[TASK] Ba2MoWO8 (I-4), 1 + 1 superlattice (remark: doubtful): conduction-band effective mass = 5.85 m0
[GLLB-SC] Ga4TeSeS2 (P3m1), 1 + 1 superlattice: conduction-band effective mass = 0.19 m0
[HSE06] ordered Si0.5Ge0.5O2 (I-4), periodic 1/1 multilayer: conduction-band effective mass = 0.53 m0
[r2SCAN] MgTiO3 (Cmcm): conduction-band effective mass = 1.21 m0
[r2SCAN] Pt2Ge2TeSe (P2_1), periodic 4/4 multilayer (remark: doubtful: two programs disagree under PBEsol): conduction-band effective mass = 0.23 m0
[HSE06] MgSiSb2 (I-42d) (remark: doubtful): conduction-band effective mass = 0.37 m0
[PBEsol] YBiO3 (P3m1), periodic 1/1 multilayer: conduction-band effective mass = 0.50 m0
[PBEsol] Bi2TaVO8 (I-4m2), 1 + 1 superlattice (remark: doubtful): conduction-band effective mass = 2.08 m0
[HLE17] HfZrO4 (Pm), 3 + 3 superlattice (remark: doubtful): conduction-band effective mass = 1.60 m0
[PBEsol] Sr2MgH6 (P-3m1) (remark: doubtful): conduction-band effective mass = 0.40 m0
[mBJ] InP (P42/mnm): conduction-band effective mass = 0.13 m0 [measured: InP (F-43m): electron mass = 0.08 m_e (300 K)]
[PBEsol] SrCdBiH (P4/nmm): conduction-band effective mass = 0.18 m0